{"formula": "Sr3In5", "sg": "#63", "case": "hole carriers", "xc": "r2SCAN with spin–orbit coupling", "remark": "The undoped crystal's own electrons and holes change the coefficient by 10 μV/K or more up to 10²¹ per cm³ at 300 K, up to 10²¹ at 600 K and up to 10²¹ at 900 K, and the second set's often at heavier doping and lower temperature too. Those values hang on the overlap, and on giving electrons and holes the same relaxation time. r2SCAN can close a real gap. HSE06 gives these bands no gap", "Seebeck coefficient (1e+18 cm⁻³ doping, 300 K) [μV K⁻¹]": 5, "Seebeck coefficient (1e+20 cm⁻³ doping, 300 K) [μV K⁻¹]": 4, "Seebeck coefficient (1e+21 cm⁻³ doping, 300 K) [μV K⁻¹]": 4}
{"formula": "Rb2Au3Tl", "sg": "Pmma", "case": "holes", "xc": "HSE06 with spin–orbit coupling", "Seebeck coefficient (1e+19 cm⁻³ doping, 300 K) [μV K⁻¹]": -4, "Seebeck coefficient (1e+21 cm⁻³ doping, 300 K) [μV K⁻¹]": 3}
{"formula": "Sr3In4Pb", "sg": "#63", "case": "hole carriers", "xc": "HSE06 with spin–orbit coupling", "Seebeck coefficient (1e+18 cm⁻³ doping, 300 K) [μV K⁻¹]": 3, "Seebeck coefficient (1e+19 cm⁻³ doping, 300 K) [μV K⁻¹]": 3}
{"formula": "Bi4Te3S3", "sg": "R3m", "case": "holes", "xc": "HSE06 with spin–orbit coupling", "Seebeck coefficient (1e+21 cm⁻³ doping, 300 K) [μV K⁻¹]": 44}
{"formula": "La2Cu2O2TeSe", "sg": "#99", "case": "electron transport", "xc": "HSE06 with spin–orbit coupling", "Seebeck coefficient (1e+18 cm⁻³ doping, 300 K) [μV K⁻¹]": -433, "Seebeck coefficient (1e+19 cm⁻³ doping, 300 K) [μV K⁻¹]": -250, "Seebeck coefficient (1e+20 cm⁻³ doping, 300 K) [μV K⁻¹]": -115, "Seebeck coefficient (1e+21 cm⁻³ doping, 300 K) [μV K⁻¹]": -53}
{"formula": "SrAg2O4", "sg": "#88", "case": "hole carriers", "xc": "HSE06 with spin–orbit coupling", "remark": "The holes are so heavy that they may hop rather than move in bands, which the calculation assumes", "Seebeck coefficient (1e+18 cm⁻³ doping, 300 K) [μV K⁻¹]": 772, "Seebeck coefficient (1e+19 cm⁻³ doping, 300 K) [μV K⁻¹]": 573, "Seebeck coefficient (1e+20 cm⁻³ doping, 300 K) [μV K⁻¹]": 375, "Seebeck coefficient (1e+21 cm⁻³ doping, 300 K) [μV K⁻¹]": 179}
{"formula": "CsNa3P4O12·4H2O", "sg": "#44", "case": "hole carriers", "xc": "HSE06 with spin–orbit coupling", "remark": "The holes are so heavy that they may hop rather than move in bands, which the calculation assumes", "Seebeck coefficient (1e+18 cm⁻³ doping, 300 K) [μV K⁻¹]": 764, "Seebeck coefficient (1e+19 cm⁻³ doping, 300 K) [μV K⁻¹]": 565, "Seebeck coefficient (1e+20 cm⁻³ doping, 300 K) [μV K⁻¹]": 366, "Seebeck coefficient (1e+21 cm⁻³ doping, 300 K) [μV K⁻¹]": 157}
{"formula": "BaSb", "sg": "#189", "case": "hole carriers", "xc": "r2SCAN with spin–orbit coupling", "remark": "The undoped crystal's own electrons and holes change the coefficient by 10 μV/K or more up to 10¹⁹ per cm³ at 600 K and up to 10²⁰ at 900 K, and the second set's often at heavier doping and lower temperature too. Those values, of which some even have their sign reversed, hang on the gap, and on giving electrons and holes the same relaxation time. r2SCAN usually makes a gap too narrow. HSE06 gives these bands a gap of 0.50 eV", "Seebeck coefficient (1e+21 cm⁻³ doping, 300 K) [μV K⁻¹]": 22}